{"compound": "near-interface Si_C centre for SiO2 on the polar faces of 4H-SiC, interface model 3", "system": "0.7 Å into the 4H-SiC from interface 1, the Si face, (0001), of 4H-SiC against SiO2, at a site bonded to 4 Si", "method": "DFT-HSE06", "remark": "one site in one model; a metastable level; this method missed its lab check; includes rebonding", "ε_vert(+2 → +1) − E_VBM of 4H-SiC [eV]": 1.73, "reorganization energy in the final charge state, q = +2 → +1 [eV]": 1.64, "1D configuration coordinate offset ΔQ, charge states +2/+1 [amu^½ Å]": 7.5}